First-principles data

Within r2SCAN + T-matrix and Boltzmann transport, Ti on Zn's site in wurtzite ZnO in P63mc (charge +2, no free-carrier scattering, 1e20 defects/cm³, averaged over directions) (remark: this method missed its lab check on dopants that give free carriers) is found to have a lattice thermal conductivity at 300 K (with only the defect's mass change) of 47.0 W/(m K). Within r2SCAN + T-matrix and Boltzmann transport, antimony incorporated on the boron sublattice in zincblende BN (+2 charge state, excluding phonon scattering by free carriers) (remark: this method missed its lab check on dopants that give free carriers; the defect's scattering is probably a little low) is found to have a lattice thermal conductivity at 300 K (1e17 defects/cm³) of 809 W/(m K), a lattice thermal conductivity at 300 K (1e18 defects/cm³) of 772 W/(m K), a lattice thermal conductivity at 300 K (1e19 defects/cm³) of 625 W/(m K), a lattice thermal conductivity at 300 K (1e20 defects/cm³) of 297 W/(m K) and a lattice thermal conductivity at 300 K (1e21 defects/cm³) of 76.0 W/(m K). Arsenic at an interstitial site in bixbyite In2O3 in Ia-3 (+3 charge state, excluding phonon scattering by free carriers) was studied in PBEsol (partly with r2SCAN force constants) + T-matrix and Boltzmann transport (remark: the same calculation in r2SCAN missed its lab check on dopants that give free carriers; the defect's scattering is probably a little low; rough, as it's largely extrapolated to long waves; rough, as an atom is too loosely held to be harmonic), where its lattice thermal conductivity at 300 K (1e21 defects/cm³) equals 1.87 W/(m K). Molybdenum at a substitutional site in diamond (C) (q = +1, 1 unpaired spin, without phonon-carrier scattering) was studied in PBEsol (partly with r2SCAN force constants) + T-matrix and Boltzmann transport (remark: the same calculation in r2SCAN missed its lab check on dopants that give free carriers; leaves out scattering by the defect's spin or reorientation; rough, as it's largely extrapolated to long waves; rough, as its electronic state depends on the k-points; sensitive to a small gap between the defect's levels), where its lattice thermal conductivity at 300 K (1e21 defects/cm³) equals 54.8 W/(m K). Within HSE06 (partly with r2SCAN force constants) + T-matrix and Boltzmann transport, F on P's site in zinc-blende InP in F-43m (neutral, F relaxed off the site, like an interstitial beside a vacancy) (remark: the same calculation in r2SCAN missed its lab check; rough, as it's largely extrapolated to long waves; rough, as an atom is too loosely held to be harmonic) is found to have a lattice thermal conductivity at 300 K (1e21 defects/cm³) of 6.74 W/(m K). Within r2SCAN + T-matrix and Boltzmann transport, Ta on In's site in zinc-blende InAs in F-43m (charge +2, no free-carrier scattering, 1e20 defects/cm³) (remark: this method missed its lab check on dopants that give free carriers; the defect's scattering is probably a little low; the change in the bonds probably reaches beyond the atoms calculated; the host's gap nearly or wholly closes in this functional) is found to have a lattice thermal conductivity at 300 K (free paths limited by boundaries to 20 nm) of 2.53 W/(m K), a lattice thermal conductivity at 300 K (free paths limited by boundaries to 100 nm) of 4.89 W/(m K) and a lattice thermal conductivity at 300 K (free paths limited by boundaries to 1000 nm) of 8.94 W/(m K). Within r2SCAN + T-matrix and Boltzmann transport, zinc incorporated on the gallium sublattice in alpha-Ga2O3 (-1 charge state, 1 × 10²⁰ defects per cm³, excluding phonon scattering by free carriers) (remark: this method missed its lab check on dopants that give free carriers; the defect's scattering is probably a little low) is found to have a lattice thermal conductivity at 300 K (perpendicular to c) of 15.6 W/(m K) and a lattice thermal conductivity at 300 K (along c) of 16.5 W/(m K). Iridium incorporated on the silicon sublattice in 3C-SiC (+1 charge state, 1 × 10²⁰ defects per cm³, excluding phonon scattering by free carriers) was studied in PBEsol (partly with r2SCAN force constants) + T-matrix and Boltzmann transport (remark: the same calculation in r2SCAN missed its lab check on dopants that give free carriers; the defect's scattering is probably a little low; from a small supercell, whose images affect the defect strongly), where its lattice thermal conductivity at 300 K (free paths limited by boundaries to 20 nm) equals 29.9 W/(m K), its lattice thermal conductivity at 300 K (free paths limited by boundaries to 100 nm) equals 65.5 W/(m K) and its lattice thermal conductivity at 300 K (free paths limited by boundaries to 1000 nm) equals 101 W/(m K).